Cl6 Na3 Y1 (11-20) (R-3), 7.0 Å thick; DFT-PBEsol; ionization energy: 7.11 eV
tetragonal LiBO<sub>2</sub> (110), 8.9 Å thick; PBEsol+D3; ionization energy: 6.39 eV
In1 Se1 (R3m), ultrathin sheet, layer number N = 1; LAK; ionization energy: 6.35 eV
In1 N3 Sc1 Y1 (010) (Imm2), 7.1 Å thick; hybrid DFT (HSE06); ionization energy: 4.39 eV
O2 Sn1 (P-3m1), ultrathin sheet, layer number N = 1; HSE06@PBE; ionization energy: 9.70 eV; vs experimental value: O2 Sn1 (P42/mnm): ionisation energy = 7.9 eV
2H-WTe<sub>2</sub>, ultrathin sheet, layer number N = 1; r²SCAN+rVV10; ionization energy: 4.88 eV
ordered In<sub>0.5</sub>Ga<sub>0.5</sub>As<sub>0.5</sub>Sb<sub>0.5</sub> (11-20) (R3m), 4.4 Å thick; RPBE; ionization energy: 4.96 eV
Sc2AlN3 (I4/mmm), (110) surface, 11.0 Å film; DFT-PBE; ionization energy: 3.64 eV
In2 N5 Y3 (11-20) (R-3m), 5.2 Å thick; hybrid DFT (HSE06); ionization energy: 3.80 eV
Al2 As2 In1 P1 (100) (I-4m2), 8.1 Å thick; DFT-PBEsol; ionization energy: 5.19 eV
Ge1 S1 Se1, ultrathin sheet; DFT-PBE (remark: doubtful); ionization energy: 5.67 eV
O2 Si1 (010) (Cc), 8.8 Å thick; BLYP+D3(BJ); ionization energy: 6.33 eV; vs experimental value: O2 Si1 (amorphous): ionisation energy = 9.4 eV